Sn5S2Se3 (space group R-3m), -1% uniaxial strain along [100]; PBE; average lateral strain: 0.311 %
anhydrite (CaSO4), under uniaxial strain of -0.8% in the [100] direction; r²SCAN; maximum distance from S to its first-shell neighbors: 1.475 Å; average lateral strain: 0.097 %
Ga3AlAs4 (space group P3m1); GFN1-xTB (tight binding) (remark: without LO-TO splitting); maximum zone-center phonon frequency (no LO-TO splitting): 328 cm^-1
vacancy-ordered double perovskite Cs2SnCl6 (space group Fm-3m); optB88-vdW; electron effective mass: 0.57 m₀
Ni3Sb2PBr (space group C2); r²SCAN; N(E) within ~0.4 eV of E_F: 0.485 states/eV per atom
ordered Zr0.25Ti0.75O2 (space group C222), under biaxial strain of +2.4% in the (010) plane; HSE03; calculated E_g^dir: 3.276 eV
RhCo3Pt (space group R3m), under biaxial strain of +1.6% in the (0001) plane; LDA (VWN); N(E) within ~0.2 eV of E_F: 1.363 states/eV per atom; near-E_F spin polarization: -28.49 %; highest spin moment of any atom: 1.768 μB
Cr4MoCAs4 (space group P3m1); PET-OMat-S (machine-learned potential) (remark: without LO-TO splitting); maximum zone-center phonon frequency (no LO-TO splitting): 500 cm^-1
AgNi2Al (space group P3m1), under biaxial strain of -1.2% in the (10-10) plane; PBE; total magnetic moment per atom: 0.09 μB/atom
CdVO3 (space group Cmcm); r²SCAN; electron effective mass: 0.88 m₀
ordered Sc0.5In0.5N (space group R-3m); PBE; mean clamped-ion dielectric constant: 8.968; minimum optical phonon frequency ω_min at the Γ point (imaginary modes negative): 124.9 cm^-1
ordered W0.5Mo0.5 (space group Ama2); PBEsol; heat of formation: 0.09 eV/atom
Cu (space group I4/mmm); WC+SOC; N(E) within ~0.2 eV of E_F: 0.313 states/eV per atom; mean Fermi velocity ⟨v_F⟩: 10.73 10⁵ m/s
CdZn3O4 (space group Amm2); PBE; electron effective mass: 0.10 m₀
PbBe2Ge2 (space group P4/nmm), +4.5% uniaxial strain along [100]; LDA (remark: doubtful: the k-mesh, or the interpolation on it, may be too coarse); N(E) within ~0.2 eV of E_F: 0.252 states/eV per atom
Mo3O (space group P-31c); PET-OMAD-S (machine-learned potential); average volume per atom: 13.0 Å³ per atom